{"formula": "amorphous HfO2", "case": "reaction Hf-O + NH3 → Hf-NH2 + H-O of one molecule with one Hf-O bond, at one 2.04 Å bond picked as typical, with the attacked Hf bonded to 6 O, and the leaving O to 3 Hf at angles of 103° and 140° to the bond", "xc": "rev-vdW-DF2 on r2SCAN+rVV10 geometries", "remark": "barely checked against measurements; a learned potential made the glass; other bonds change too; probably about 0.2 eV too low, to judge by coupled cluster on molecules; the search is unsure in glasses with a metal; includes the molecule's move from another atom, where it may react more easily; the attacked bond doesn't fully break", "ΔE‡ relative to the molecule's lowest minimum beside the bond [eV]": 2.31}
{"formula": "Si(111), with one H on each top Si atom", "case": "etch step (*Si)3SiF + HF(g) + H2O(g) → (*Si)2SiF2 + *SiH + H2O(g) (HF breaking the Si-Si back bond, with H2O as the proton's relay), 1.15 nm² cell", "xc": "r2SCAN+rVV10", "remark": "this method missed its lab check on barriers; a lower path may exist; other bonds change too", "energy barrier from the adsorbed state [eV]": 1.84, "TS energy relative to separated reactants [eV]": 1.02, "reverse reaction barrier with the products still adsorbed [eV]": 1.86}
{"formula": "unpassivated Ge(100) p(2×2) surface with buckled dimers", "case": "reaction Hf(NMe2)4 → Hf(NMe2)3* + NMe2* (dissociative adsorption), slab model with a 1.28 nm² lateral cell", "xc": "RPBE//r2SCAN+rVV10", "remark": "r2SCAN+rVV10 missed its lab check on barriers", "energy barrier measured from the adsorbed state [eV]": 0.53, "transition state energy with respect to the isolated reactants [eV]": 0.51, "activation energy for the back reaction [eV]": 0.15}
{"formula": "otherwise bare Si(001)-(2×1)", "case": "reaction Cl* + H* → HCl(g) (recombinative desorption) at the two atoms of one dimer (Si-Cl and C-H), slab model with a 2.36 nm² lateral cell", "xc": "r2SCAN+rVV10", "remark": "this method missed its lab check on barriers", "forward reaction barrier, Ea,fwd [eV]": 2.98, "reverse activation barrier measured from the adsorbed final state [eV]": 0.09, "maximum uphill energy along the full pathway through desorption, from any state to any later one [eV]": 3.15}
{"formula": "SiO2 (amorphous, ordinary density, from bond switching)", "case": "reaction Si-O + NH3 → Si-NH2 + H-O of one molecule with one Si-O bond, representative scissile bond of 1.61 Å, attacked Si center 4-fold coordinated by O, departing O 2-fold by Si with a bond angle of 146°", "xc": "r2SCAN+rVV10", "remark": "barely checked against measurements; the glass is a bond-switching model; other bonds change too; probably about 0.2 eV too low, to judge by coupled cluster on molecules; includes the molecule's move from another atom, where it may react more easily", "ΔE‡ relative to the molecule's lowest minimum beside the bond [eV]": 1.93}
{"formula": "otherwise H-covered diamond(111)", "case": "reaction CH3* → CH2* + H* (decomposition of an adsorbed fragment; the group's H moves to a surface C atom that is two bonds from its site) at two neighbouring top atoms (C-CH3 and bare C), simulation box cross-sectional area: 0.88 nm2", "xc": "HSE06-D3(BJ)//r2SCAN+rVV10 with a ωB97M-V cluster correction", "remark": "r2SCAN+rVV10 missed its lab check on barriers", "barrier height ΔE‡ [eV]": 1.35, "backward energy barrier [eV]": 1.36}
{"formula": "H-terminated Si(001)-(2×1) apart from the reaction site, with one Ge atom in the nearest equivalent top-layer site not bonded to the reaction site", "case": "reaction Cl* + H* → HCl(g) (recombinative desorption) at neighbouring atoms of two dimers in one row (Si-Cl and Si-H), slab model with a 2.36 nm² lateral cell", "xc": "HSE06-D3(BJ)//r2SCAN+rVV10", "remark": "r2SCAN+rVV10 missed its lab check on barriers; a lower path may exist; the saddle may be that of another motion", "forward reaction barrier, Ea,fwd [eV]": 3.11, "reverse activation barrier measured from the adsorbed final state [eV]": 0.04, "maximum uphill energy along the full pathway through desorption, from any state to any later one [eV]": 3.15}
{"formula": "GaN(0001), with three Cl for every four top Ga atoms", "case": "etch step *GaCl2 + *N + HF(g) + HF(g) → *GaCl2-F + *N-H + HF(g) (HF splitting its H-F bond over GaCl2 and N, with a second HF as the proton's relay), 1.05 nm² cell", "xc": "RPBE//r2SCAN+rVV10", "remark": "not checked against measurements; a higher saddle may lie on the way; other bonds change too; the polar slab has an unscreened field; the saddle covers only a later part of the step", "energy barrier from the adsorbed state [eV]": 1.96, "TS energy relative to separated reactants [eV]": 2.25, "effective activation energy Ea,eff (largest uphill climb from any state to a later one, desorption included) [eV]": 2.25}
{"formula": "otherwise H-passivated Ge(001)-2×1 surface", "case": "reaction Ge2H6(g) → GeH3* + GeH3* (dissociative adsorption; GeH3 goes to the Sn atom and GeH3 to the Ge atom) at the two atoms of one dimer (bare Ge and bare Sn), slab model with a 2.56 nm² lateral cell", "xc": "rev-vdW-DF2//r2SCAN+rVV10", "remark": "r2SCAN+rVV10 missed its lab check on barriers; a lower path may exist", "energy barrier measured from the adsorbed state [eV]": 1.15, "transition state energy with respect to the isolated reactants [eV]": 0.66, "energetic span δE, max(Ej − Ei) with state j after state i [eV]": 1.15}
{"formula": "Au(111) at zero adsorbate coverage", "case": "etch step CHF3(g) → CHF2 (on 1 Au) + F (on 2 Au) (CHF3 breaking its C-F bond), periodic surface cell, 1.16 nm² in area", "xc": "r2SCAN+rVV10", "remark": "not checked against measurements; a structure isn't fully relaxed", "energy barrier from the adsorbed state [eV]": 2.54, "TS energy relative to separated reactants [eV]": 2.31, "energy barrier for the back reaction [eV]": 1.09, "highest overall barrier between any state and a later state on the energy profile [eV]": 2.54}
{"formula": "beta-Si3N4 (0001) surface bearing 6.0 NH2 and 6.0 NH per nm²", "case": "etch step (*N)2(*NH)Si(NH2) + HF(g) → (*N)2SiF(NH2)···*NH2 (HF adding across the Si-N back bond (to *NH), with a neighbouring group of the surface as the proton's relay), periodic surface cell, 1.50 nm² in area", "xc": "rev-vdW-DF2//r2SCAN+rVV10", "remark": "r2SCAN+rVV10 missed its lab check on barriers", "energy barrier from the adsorbed state [eV]": 1.33, "TS energy relative to separated reactants [eV]": 0.59, "energy barrier for the back reaction [eV]": 0.26}
{"formula": "Si(001)-(2×1), otherwise clean, 1 subsurface P atom under the site", "case": "reaction SiH2* → SiH* + H* (decomposition of an adsorbed fragment; the group's H moves to a surface Si atom that is bonded to its site) bridging neighbouring atoms of two dimers in one row (Si and Si), slab model with a 2.36 nm² lateral cell", "xc": "HSE06-D3(BJ)//r2SCAN+rVV10", "remark": "r2SCAN+rVV10 missed its lab check on barriers", "forward reaction barrier, Ea,fwd [eV]": 0.98, "activation energy for the back reaction [eV]": 0.86}
{"formula": "clean TiN(100)", "case": "reaction Mo(PhEt)2 → Mo(PhEt)* + PhEt* (Mo(PhEt)2 = bis(ethylbenzene)molybdenum) at a full inhibitor layer of bis(dimethylamino)dimethylsilane (bound by SiMe2(NMe2)2 → SiC4H12N* + C2H6N*; 1.1 per nm²), 1.78 nm² of surface per supercell", "xc": "rev-vdW-DF2//r2SCAN+rVV10", "remark": "not checked against measurements; from a constrained structure, not a true saddle", "reaction barrier from the adsorbed state [eV]": 4.69}
{"formula": "hydroxylated monoclinic ZrO2(-111), with 4.5 bridging OH per nm², carrying the product of O-H* + RuO4 → O-RuO3(OH)*", "case": "reaction RuO3(OH)* + H2 → (RuO3(OH)·H2)* (with its H-H bond parted), 1.33 nm² of surface per supercell", "xc": "HSE06-D3(BJ)//r2SCAN+rVV10", "remark": "not checked against measurements", "reaction barrier from the adsorbed state [eV]": 0.12, "TS energy relative to separated reactants [eV]": 0.01, "reaction energy before product desorption, relative to the separated reactants [eV]": -4.13}
{"formula": "bare AlN(0001) with a (2×2) Al adatom reconstruction", "case": "reaction H2O(g) → OH* + H* (dissociative adsorption; OH goes to the Al rest atom and H to the Al adatom) at an adatom and the nearest rest atom (bare Al and bare Al), simulation box cross-sectional area: 1.00 nm2", "xc": "RPBE//r2SCAN+rVV10", "remark": "r2SCAN+rVV10 missed its lab check on barriers", "reaction barrier with respect to the adsorbed initial state [eV]": 0.33, "ETS relative to the separated reactants [eV]": -0.86, "backward energy barrier [eV]": 1.15}
{"formula": "hydroxylated anatase TiO2(001) carrying 4.7 singly coordinated OH per nm²", "case": "etch step *Ti + *OH + HF(g) + HF(g) → *Ti-F + HF(g) + H2O(g) (HF turning OH into H2O, with a second HF as the proton's relay), periodic surface cell, 1.28 nm² in area", "xc": "ωB97M-V//r2SCAN+rVV10", "remark": "not checked against measurements", "energy barrier from the adsorbed state [eV]": 0.43, "TS energy relative to separated reactants [eV]": -0.65}
{"formula": "amorphous MoO3 with 4.1 OH/nm² (model of the native oxide on Mo)", "case": "reaction Ru(dmbd)(CO)3 → C9H9O3Ru* + H* (by C-H scission; Ru(dmbd)(CO)3 = tricarbonyl(2,3-dimethylbutadiene)ruthenium), 1.46 nm² of surface per supercell", "xc": "optB88-vdW//r2SCAN+rVV10", "remark": "r2SCAN+rVV10 missed its lab check on barriers; an electron probably moves on adsorption; from a constrained structure, not a true saddle; one patch of a glass that a learned potential made", "reaction barrier from the adsorbed state [eV]": 1.38}
{"formula": "native cobalt oxide, modelled as wurtzite CoO(0001) with 5.7 bridging OH/nm²", "case": "reaction O-H* + MoOF4 → O-MoF4(OH)*, 1.40 nm² of surface per supercell", "xc": "optB88-vdW//r2SCAN+rVV10", "remark": "r2SCAN+rVV10 missed its lab check on barriers; a higher saddle may lie on the way; includes a rearrangement of the surface; other bonds change too; this method nearly closes the oxide's gap", "reaction barrier from the adsorbed state [eV]": 1.19}
{"formula": "a-Ta2O5 with a surface OH coverage of 4.7 per nm²", "case": "reaction HfCp2Me2 → Hf(C5H5)2Me* + Me* (HfCp2Me2 = bis(cyclopentadienyl)dimethylhafnium), 1.27 nm² of surface per supercell", "xc": "rev-vdW-DF2//r2SCAN+rVV10", "remark": "r2SCAN+rVV10 missed its lab check on barriers; one patch of a glass that a learned potential made; the slab has a lower form", "reaction barrier from the adsorbed state [eV]": 0.72, "TS energy relative to separated reactants [eV]": -0.43}
{"formula": "fluorinated α-Al2O3(0001), with 10.2 F per nm²", "case": "ligand transfer F* + AlCl(CH3)2 → Cl* + AlF(CH3)2, which hands Cl to a top Al atom (originally bonded to 2 O and 2 F), 1.37 nm² cell", "xc": "ωB97M-V//r2SCAN+rVV10", "remark": "r2SCAN+rVV10 missed its lab check on barriers; a higher saddle may lie on the way; a lower path may exist; the starting site has a lower form", "energy barrier from the adsorbed state [eV]": 0.09, "TS energy relative to separated reactants [eV]": -1.66, "reverse reaction barrier with the products still adsorbed [eV]": 0.35, "effective activation energy Ea,eff (largest uphill climb from any state to a later one, desorption included) [eV]": 1.97}
{"formula": "Si44O66 model of amorphous SiOₓ with x = 1.5", "case": "reaction Si-Si + NH3 → Si-NH2 + H-Si of one molecule with one Si-Si bond, local geometry of one site picked for a low-lying saddle point: 2.42 Å bond from the attacked Si (bound to 2 O, 2 Si) to the leaving Si (bound to 2 O, 2 Si, angles to the bond 101°, 105° and 125°)", "xc": "r2SCAN on r2SCAN+rVV10 geometries", "remark": "barely checked against measurements; the glass is a bond-switching model; other bonds change too; probably about 0.2 eV too low, to judge by coupled cluster on molecules; includes the molecule's move from another atom, where it may react more easily; the search may have missed a lower form", "ΔE‡ relative to the molecule's lowest minimum beside the bond [eV]": 2.08}
{"formula": "bare (110) face of molybdenum", "case": "reaction hexyne → C6H9* + H* (by C-H scission; hexyne = 3-hexyne), 1.12 nm² of surface per supercell", "xc": "rev-vdW-DF2//r2SCAN+rVV10", "remark": "r2SCAN+rVV10 missed its lab check on barriers", "reaction barrier from the adsorbed state [eV]": 0.49, "TS energy relative to separated reactants [eV]": -3.65}
{"formula": "otherwise clean InP(001) with the (2×4) mixed-dimer reconstruction", "case": "reaction C2H5* → H* + C2H4(g) (β-hydride elimination; the group's β H atom goes to a surface P atom that is bonded to its site) at the two atoms of one dimer (In-C2H5 and bare P), slab model with a 2.77 nm² lateral cell", "xc": "rev-vdW-DF2//r2SCAN+rVV10", "remark": "not checked against measurements", "forward reaction barrier, Ea,fwd [eV]": 1.07, "reverse activation barrier measured from the adsorbed final state [eV]": 0.37}
{"formula": "model native oxide of W: a-WO3, 4.1 OH nm⁻²", "case": "reaction MoCl5 → MoCl4* + Cl* at a full inhibitor layer of bis(dimethylamino)dimethylsilane (bound by SiMe2(NMe2)2 + 2 H* → SiC4H13N* + C2H7N; 2.0 per nm²), 1.46 nm² of surface per supercell", "xc": "optB88-vdW//r2SCAN+rVV10", "remark": "not checked against measurements; from a constrained structure, not a true saddle; one patch of a glass that a learned potential made; the reference layer relaxed to a lower form", "reaction barrier from the adsorbed state [eV]": 0.52}